Ga$_{7}$Li$_{3}$ (R$\bar{3}$m, no. 166) by r²SCAN+rVV10 → equilibrium crystal shape (ECS) elongation 1, degree of flatness of the equilibrium particle shape 1.266, area fraction of the dominant facet family in the Wulff shape 49 %, mean specific surface energy of the Wulff polyhedron 0.56 J m-2, E$_{form}$ (5 nm NP) -0.157 eV per atom, sphericity Ψ of the equilibrium particle shape 0.92
GaHf$_{2}$Si (P2$_{1}$/m, no. 11) by r2SCAN → equilibrium crystal shape (ECS) elongation 1.01, degree of flatness of the equilibrium particle shape 1.07, area fraction of the dominant facet family in the Wulff shape 32 %, mean specific surface energy of the Wulff polyhedron 1.83 J m-2, E$_{form}$ (5 nm NP) -0.488 eV per atom, sphericity Ψ of the equilibrium particle shape 0.90
L12 uranium trialuminide by r2SCAN (remark: with most of the surface rearranged) → equilibrium crystal shape (ECS) elongation 1, degree of flatness of the equilibrium particle shape 1, area fraction of the dominant facet family in the Wulff shape 58 %, mean specific surface energy of the Wulff polyhedron 1.442 J m-2, E$_{form}$ (5 nm NP) -0.065 eV per atom, sphericity Ψ of the equilibrium particle shape 0.97
SbSc$_{4}$Te$_{3}$ (I4/mmm, no. 139) by r²SCAN+rVV10 → equilibrium crystal shape (ECS) elongation 1, degree of flatness of the equilibrium particle shape 1.09, mean specific surface energy of the Wulff polyhedron 0.612 J m-2, E$_{form}$ (5 nm NP) -1.135 eV per atom, sphericity Ψ of the equilibrium particle shape 0.83
GeLiTe$_{2}$ (P$\bar{1}$, no. 2) by r²SCAN+rVV10 → equilibrium crystal shape (ECS) elongation 1.5, degree of flatness of the equilibrium particle shape 1.392, area fraction of the dominant facet family in the Wulff shape 34 %, mean specific surface energy of the Wulff polyhedron 0.32 J m-2, E$_{form}$ (5 nm NP) -0.404 eV per atom
InNbS$_{2}$ (P$\bar{6}$m2, no. 187) by r²SCAN+rVV10 (remark: with most of the surface rearranged) → equilibrium crystal shape (ECS) elongation 1, degree of flatness of the equilibrium particle shape 2.345, area fraction of the dominant facet family in the Wulff shape 47 %, mean specific surface energy of the Wulff polyhedron 0.78 J m-2, E$_{form}$ (5 nm NP) -0.920 eV per atom, sphericity Ψ of the equilibrium particle shape 0.84
Hf$_{4}$N$_{5}$ (I4/m, no. 87) by r2SCAN → equilibrium crystal shape (ECS) elongation 1, degree of flatness of the equilibrium particle shape 1, area fraction of the dominant facet family in the Wulff shape 62 %, mean specific surface energy of the Wulff polyhedron 1.454 J m-2, E$_{form}$ (5 nm NP) -1.717 eV per atom, sphericity Ψ of the equilibrium particle shape 0.83
BiSbZn (C2/m, no. 12) by r²SCAN+rVV10 → equilibrium crystal shape (ECS) elongation 1.13, degree of flatness of the equilibrium particle shape 1.347, area fraction of the dominant facet family in the Wulff shape 37 %, mean specific surface energy of the Wulff polyhedron 0.29 J m-2, E$_{form}$ (5 nm NP) 0.247 eV per atom, sphericity Ψ of the equilibrium particle shape 0.89